[PBEsol] Mn₂Pt₅Zn (Pbam), (100) slab, 5.4 Å thin film: workfunction = 4.7 eV
[r2SCAN] TiFe2Co5 (I4/mmm), (100) surface, 7.7 Å film (remark: doubtful): workfunction = 4.7 eV
[PBEsol] SrCuGa₂Al (I4̄m2), (100) slab, 10.5 Å thin film: workfunction = 3.8 eV
[BEEF-vdW] La3PAs2 (Immm), (001) surface, 12.9 Å film: workfunction = 3.7 eV
[r2SCAN] Rh₂Ga₂Ge (P3̄m1), (101̄0) slab, 14.3 Å thin film: workfunction = 4.6 eV
[r2SCAN] InAl8 (I4/mmm), (100) surface, 13.2 Å film: workfunction = 4.2 eV
[r2SCAN+SOC] Ti2Ta2Zn (Fmmm), (001) surface, 11.0 Å film: workfunction = 5.0 eV
[PBEsol] In₄GaTe₄Se (Imm2), (100) slab, 6.4 Å thin film: workfunction = 4.5 eV